Simulation summary

1. H atom transfer from adsorbed W(OH)F4 to the Si-terminated (112) surface of tetragonal WSi2, leaving WOF4*: optB88-vdW//rev-vdW-DF2 (remark: this method puts whole depositions too far uphill) energy change of the surface reaction, each species adsorbed on its own 0.12 eV
2. H/Si(100)-(2×1) at one H per dimer atom, reaction Si-H* + MoCl5 → Si-MoCl4* + HCl at a full inhibitor layer of butylphosphonic acid (bound by BuPO3H2 + H* → PC4H10O3* + H2; 5.1 per nm²), less one molecule per cell,, lateral cell area: 1.18 nm²: rev-vdW-DF2//r²SCAN+rVV10 (remark: not checked against measurements; the separated products may be too high) energy of the separated products relative to the separated reactants 1.17 eV
3. loss of O from cyclo[CH(O)CHCHCHCHCH](a) to yield C6H6(a) + O(a) on Ru(10-15): RPBE//rev-vdW-DF2 (remark: not checked against measurements) energy change of the surface reaction, each species adsorbed on its own -1.47 eV
4. decomposition of adsorbed SiH2I2 to adsorbed SiHI2 and adsorbed H on silicon-terminated HfSi(210) (indexed with b < c < a): r²SCAN+rVV10//rev-vdW-DF2 (remark: not checked against measurements; an adsorbate has partly split) energy change of the surface reaction, each species adsorbed on its own -0.31 eV
5. elementary step MoO2Cl2* + Si* → MoO2Cl* + SiCl* on Mo(110): optB88-vdW//rev-vdW-DF2 (remark: this method puts whole depositions too far uphill) energy change of the surface reaction, each species adsorbed on its own 0.44 eV
6. amorphous Al2O3 with 7.2 OH per nm², reaction MoCl5 → MoCl4* + Cl* at a full inhibitor layer of pivalic acid (bound by tBuCOOH + OH* → C5H9O2* + H2O; 3.6 per nm²), less one molecule per cell,, 1.11 nm² cell: rev-vdW-DF2//r²SCAN+rVV10 (remark: not checked against measurements; a surface atom is drawn up, over an unknown barrier; in the adsorbed product the ligand only bridges to the surface; one patch of a glass that a learned potential made; other bonds change too; the slab has a lower form) adsorbed-product state energy with respect to the isolated reactants -1.84 eV
7. otherwise clean Si(001)-2×1, with its top layer of Ge, reaction GeH2* → GeH* + H* (decomposition of an adsorbed fragment; the group's H moves to a surface Ge atom that is two bonds from its site) bridging the two atoms of one dimer (Ge and Ge), 2.36 nm² cell: HSE06-D3(BJ)//r²SCAN+rVV10 (remark: not checked against measurements; a state with two lone dangling bonds may have a lower, spin-polarized form) net energy change on reaction, ΔE -0.02 eV
8. amorphous SiO2 with 4.1 Si-CH3 per nm², reaction Hf(MeCp)2Me(OMe) → Hf(MeCp)2(OMe)* + Me* (opening one of the surface's Si-O bonds; Hf(MeCp)2Me(OMe) = methoxo(methyl)bis(methylcyclopentadienyl)hafnium), 1.45 nm² cell: r²SCAN+rVV10 (remark: not checked against measurements; may include the release of crowding strain; one patch of a glass that a learned potential made; the slab may have a lower form) energy of the adsorbed products relative to the separated reactants, with surface annealing -0.95 eV
9. elementary step C2H4* + O* → CH2CH* + OH* on Ir(211): r²SCAN+rVV10//rev-vdW-DF2 (remark: not checked against measurements) energy change of the surface reaction, each species adsorbed on its own -0.18 eV
10. elementary step SiF2I2* + * → SiFI2* + F* on NiSi2(111) with Si termination: optB88-vdW//rev-vdW-DF2 (remark: not checked against measurements) energy change of the surface reaction, each species adsorbed on its own -0.88 eV
11. reaction Ti(NH2)I4* + H* → Ti(NH2)I3* + HI* on the N/Ti-terminated TiN(100) surface: optB88-vdW//rev-vdW-DF2 (remark: this method puts whole depositions too far uphill) energy change of the surface reaction, each species adsorbed on its own 0.24 eV
12. clean (110) surface of NiAl, reaction Hf(NMe2)4 → C8H23HfN4* + H* (by C-H scission; Hf(NMe2)4 = tetrakis(dimethylamido)hafnium) at a full inhibitor layer of aniline (bound by aniline → C6H6N* + ½ H2; 4.3 per nm²), less one molecule per cell,, lateral cell area: 0.92 nm²: rev-vdW-DF2//r²SCAN+rVV10 (remark: not checked against measurements; a product has no bond to the surface, and might desorb) adsorbed-product state energy with respect to the isolated reactants 0.08 eV